Computed values

Q: What does PBEsol at r2SCAN's lattice give for the In-Li pair (In_{Ga}–Li_{Ga}) in wurtzite gallium mononitride (charge -2, Cs symmetry, local vibrational mode: the highest of 9, mostly of atoms other than the defect's Li) (remark: may lie within the host's longitudinal optical band)?
A: The harmonic wavenumber is 746 1/cm.